DFT results

Calculations on a Zn atom (neighbours O at 1.97, 2.01 and 2.01 Å; H at 1.80 Å; nearest metal Ga at 2.78 Å; 1.8 Å from the defect) at an O vacancy holding one H (charge +1; as H on metal; the missing O was bonded to 1 In, 1 Ga and 1 Zn; nearest metals Ga at 1.8 Å, Zn at 1.9 Å, In at 2.2 Å, Zn at 3.2 Å and Ga at 3.2 Å) in amorphous InGaZnO4 (cooled at 270 K/ps) with r²SCAN (remark: such values missed their lab check; a learned potential made the glass) yield a ⁶⁷Zn quadrupolar coupling constant C_Q of -20.0 MHz and an electric field gradient asymmetry parameter of 0.76.